First-principles data

Q: What does r2SCAN+rVV10 give for a film of MgWO4(010) [P2/c] on SnSe(010) [Cmcm]?
A: The ideal work of separation (W_sep) is 0.34 J/m^2, the minimum interfacial distance is 2.91 angstrom and the interface dipole potential is -0.05 eV.

Q: What does r2SCAN+rVV10 give for a film of Sb(0001) [R-3m] on Ni3C(10-14) [R-3c]?
A: The ideal work of separation (W_sep) is 2.73 J/m^2, the minimum interfacial distance is 2.49 angstrom and the CPD is -0.23 eV.

Q: What does r2SCAN give for 4H-SiC(0001) contacted by PdIn?
A: The interface energy E_int is 1.64 J/m^2.

Q: What does r2SCAN+rVV10 with HSE06 band edges give for NiAl(110)/monolayer MoSSe (S side down) (remark: this method failed a lab check: a barrier's change between two contacts, against spectra)?
A: The n-SBH is 0.507 eV and the p-SBH is 1.44 eV.

Task: estimate the r2SCAN+rVV10 result for a film of In(101) [I4/mmm] on Cr2AlC(0001) [P63/mmc].
Answer: ideal work of separation (W_sep) 3.06 J/m^2, minimum interfacial distance 2.58 angstrom and CPD -0.74 eV

Task: estimate the r2SCAN+rVV10 result for the fluorite-type CdF2(110)–Pt(111) interface (remark: this method failed a lab check: a work of adhesion's change between two substrates).
Answer: separation work 0.98 J/m^2, work of adhesion (capped at twice the metal surface energy) 0.98 J/m^2 and equilibrium contact angle 122 degrees

Task: estimate the r2SCAN+rVV10 result for a PtTeS/HfS2 van der Waals heterostructure.
Answer: interlayer binding energy per unit area 14.52 meV Å⁻², interfacial distance 3.264 angstrom and interface dipole energy 0.062 eV

Task: estimate the r2SCAN result for amorphous SiO2/largely crystalline HfO2 with an oxide layer of 50% B and 50% Sc, at 10.9×10¹⁴ cations/cm² (remark: a learned potential made the glass; this method failed its lab check).
Answer: threshold-voltage change (ΔV_TH) -0.246 V, added thickness 3.192 angstrom and (E − E_crystalline oxide) per cation 0.123 eV

Task: estimate the HSE06 result for substitutional N on Ge or Si sites at the Si0.5Ge0.5/Si(001) interface (1.69×10¹⁴ per cm²) (remark: another sort of site lies lower; the alloy is an ordered stand-in).
Answer: interface segregation energy E_seg with respect to bulk Si -0.15 eV, impurity segregation energy (interface minus bulk Si0.5Ge0.5) -0.32 eV, E(impurity in Si0.5Ge0.5) − E(impurity in Si) 0.17 eV and band line-up shift (Si0.5Ge0.5 minus Si) 0.03 eV

Q: What does HSE06 + spin-orbit coupling give for In0.4375Al0.125Ga0.4375P/Ge on Ge(110) (remark: this method failed a lab check: barrier for electrons)?
A: The electron barrier from In0.4375Al0.125Ga0.4375P into Ge is -0.311 eV.

Q: What does r2SCAN+rVV10 give for a film of NbRu(101) [P4/mmm] on WP2(010) [Cmc21]?
A: The ideal work of separation (W_sep) is 3.04 J/m^2, the minimum interfacial distance is 2.28 angstrom and the CPD is -0.51 eV.

Task: estimate the r2SCAN result for amorphous SiO2/largely crystalline HfO2 with an oxide layer of 50% Sc and 50% Sr (remark: a learned potential made the glass).
Answer: threshold-voltage change (ΔV_TH) -0.715 V, added thickness 2.294 angstrom and (E − E_crystalline oxide) per cation -0.525 eV

Q: What does r2SCAN give for Ta5Si3 on Si(111), with segregated Sb?
A: The interface energy E_int is 1.42 J/m^2.

Q: What does r2SCAN give for the GeO2/Ge(001) heterojunction with Sb replacing an interfacial Ge atom (1.55×10¹⁴ per cm²) (remark: an idealized interface; this method failed its lab check)?
A: The interface segregation energy E_seg with respect to bulk Ge is -0.16 eV.

Q: What does r2SCAN+rVV10 with HSE06 band edges give for the InP(100) [F-43m]/CdSnP2(100) [I-42d] interface, fit 2 (remark: not checked against measurements)?
A: The hole barrier from InP into CdSnP2 is -0.06 eV and the electron barrier from CdSnP2 into InP is 0.12 eV.

Task: estimate the a dielectric-dependent hybrid + spin-orbit coupling result for CaZrxTi1−xO3 (x = 0.25)/LaxBi1−xGaO3 (x = 0.5) on a (001) K0.5Na0.5TaO3 substrate.
Answer: hole barrier from CaZr0.25Ti0.75O3 into La0.5Bi0.5GaO3 -0.721 eV, computed energy gap of CaZr0.25Ti0.75O3 4.018 eV and computed energy gap of La0.5Bi0.5GaO3 4.134 eV

Task: estimate the r2SCAN+rVV10 result for a film of LaSn3(100) [Pm-3m] on Ag2GeS3(100) [Cmc21].
Answer: minimum interfacial distance 2.69 angstrom and interface dipole potential -1.33 eV

Task: estimate the r2SCAN+rVV10 with HSE06 band edges result for C2/c Ta2O5(110) on I4/mmm Ba4Sb2O(001).
Answer: hole barrier from Ta2O5 into Ba4Sb2O -4.13 eV and electron barrier from Ba4Sb2O into Ta2O5 -0.40 eV

Task: estimate the r2SCAN result for AlN(0001) contacted by Be.
Answer: interface energy E_int 1.80 J/m^2

Task: estimate the r2SCAN+rVV10 result for a film of ZrO2(110) [Fm-3m] on Te(10-10) [P3121].
Answer: ideal work of separation (W_sep) 0.52 J/m^2, minimum interfacial distance 2.38 angstrom and interface dipole potential -0.81 eV

Q: What does r2SCAN+rVV10 give for Pnnm FeAs2(101) on Fd-3m ZnGa2O4(100)?
A: The ideal work of separation (W_sep) is 1.73 J/m^2, the minimum interfacial distance is 1.88 angstrom and the interface dipole potential is -0.55 eV.

Q: What does r2SCAN give for InAlP2(110) contacted by Zr5Si3?
A: The interface energy E_int is 0.02 J/m^2.

Q: What does r2SCAN give for a Ge0.9Mg0.1O1.9 gate dielectric on GaN (remark: a learned potential made the glass)?
A: The density ρ of the insulating film is 3.625 g/cm^3 and the electronic contribution to the insulator's dielectric constant is 2.643.

Task: estimate the a dielectric-dependent hybrid + spin-orbit coupling result for β-(AlxGa1−x)2O3 (x = 0.375)/β-(AlxGa1−x)2O3 (x = 0.625) on a (001) β-Al0.75Ga1.25O3 substrate (remark: this method failed a lab check: barrier for holes).
Answer: hole barrier from β-Al0.75Ga1.25O3 into β-Al1.25Ga0.75O3 0.152 eV